First-principles data

trigonal Zr4Si2CN in P-3m1, trigonal (lattice fixed to that of Ti4Si2CN) was studied in PET-OMat-S (machine-learned potential), where its frequency of the lowest Γ-point optical mode (negative values denote imaginary frequencies) equals 115.4 cm^-1.

Within HSE, Ni3Sn in I4/mmm is found to have a frequency of the lowest Γ-point optical mode (negative values denote imaginary frequencies) of 164.5 cm^-1.

Within r²SCAN, rhombohedral BaMoF6 in R-3m, rhombohedral is found to have a volume of 14.9 Å^3/atom.

Within GGA-PBEsol, KAuO2 in C2/m is found to have a static k value of 7.3.